Simulation summary

r²SCAN gives a neutral Ga vacancy (14-fold site) in Al2Ga3Y (space group P-3m1, No. 164) (periodic cell with 36 atoms) a density of states within about 0.4 eV of the Fermi level of 0.324 states/eV per atom.